First-principles data

r2SCAN+D3(BJ) run on AsScSe2Te (R3m, #160) finished: density = 5.418 g cm⁻³, avg. NN distance rNN = 2.722 angstrom, a-axis length = 3.885 angstrom, unit-cell parameter c = 28.52 angstrom, mean distance between the scandium site and the 6 closest atoms = 2.799 angstrom
PBEsol run on AlTiLa2Se6 (P4/mmm, #123) finished: density = 5.873 g cm⁻³, avg. NN distance rNN = 2.635 angstrom, a-axis length = 4.880 angstrom, unit-cell parameter c = 9.814 angstrom, mean distance between the selenium site and the 2 closest atoms = 2.444 angstrom
r2SCAN run on TiSi2O6 (C222) finished: density = 2.364 g cm⁻³, avg. NN distance rNN = 1.636 angstrom, a-axis length = 5.134 angstrom, unit-cell edge length b = 9.416 angstrom, unit-cell parameter c = 5.812 angstrom, mean distance between the titanium site and the 4 closest atoms = 1.804 angstrom
PBEsol run on VTeF2 (P4/mmm, #123) (remark: not the ground state) finished: density = 4.698 g cm⁻³, avg. NN distance rNN = 2.087 angstrom, a-axis length = 3.790 angstrom, unit-cell parameter c = 5.329 angstrom, mean distance between the vanadium site and the 4 closest atoms = 1.895 angstrom
PBE run on AlGaY2N4 (Pmm2, #25) finished: density = 4.937 g cm⁻³, avg. NN distance rNN = 2.045 angstrom, a-axis length = 3.541 angstrom, unit-cell edge length b = 4.803 angstrom, unit-cell parameter c = 6.536 angstrom, mean distance between the yttrium site and the 5 closest atoms = 2.323 angstrom
PBEsol run on PdCu7 (Pmm2) finished: density = 9.582 g cm⁻³, avg. NN distance rNN = 2.515 angstrom, a-axis length = 2.609 angstrom, unit-cell edge length b = 4.185 angstrom, unit-cell parameter c = 8.747 angstrom, mean distance between the copper site and the 12 closest atoms = 2.562 angstrom
PBEsol run on MnCsP (P4/nmm, #129), ↑↓↑↓ spin stacking of (110) planes finished: density = 3.934 g cm⁻³, avg. NN distance rNN = 2.663 angstrom
PBEsol run on CdHgSSe (Pmm2, #25) finished: density = 6.591 g cm⁻³, avg. NN distance rNN = 2.563 angstrom, a-axis length = 4.228 angstrom, unit-cell edge length b = 4.233 angstrom, unit-cell parameter c = 5.969 angstrom, mean distance between the cadmium site and the 4 closest atoms = 2.579 angstrom
r2SCAN run on Ti2Hf3O10 (I4/mmm, #139) finished: density = 8.669 g cm⁻³, avg. NN distance rNN = 2.133 angstrom, a-axis length = 3.500 angstrom, unit-cell parameter c = 24.74 angstrom, mean distance between the titanium site and the 8 closest atoms = 2.120 angstrom
r2SCAN run on TiC3O8 (C2, #5) finished: density = 3.301 g cm⁻³, avg. NN distance rNN = 1.414 angstrom, a-axis length = 5.780 angstrom, unit-cell edge length b = 5.806 angstrom, unit-cell parameter c = 6.355 angstrom, β angle of the conventional unit cell = 91.43 °
PBE run on RuCo3SiGe (Pm, #6) finished: density = 8.851 g cm⁻³, avg. NN distance rNN = 2.359 angstrom, a-axis length = 5.069 angstrom, unit-cell edge length b = 3.826 angstrom, unit-cell parameter c = 7.324 angstrom, β angle of the conventional unit cell = 90.03 °
PBE run on CoMnO2 (I41/amd, #141) finished: density = 6.056 g cm⁻³, avg. NN distance rNN = 2.095 angstrom, a-axis length = 4.352 angstrom, unit-cell parameter c = 8.448 angstrom, mean distance between the cobalt site and the 6 closest atoms = 2.166 angstrom